Simulation summary

Ba3In(BO3)3 (R-3), gap: HSE06
functional: the Bethe-Salpeter equation (on r2SCAN's bands)
binding energy of the lowest singlet exciton by the Bethe-Salpeter equation: 0.937 eV
height of the first bright exciton above the lowest singlet: 199 meV
separation of the lowest singlet from the first that isn't dark: 199 meV
total oscillator strength of the first bright exciton: 0.16 per nm³
best-polarised oscillator strength of the first bright exciton: 0.5 per nm³
height of the lowest singlet exciton above the lowest triplet: 141.4 meV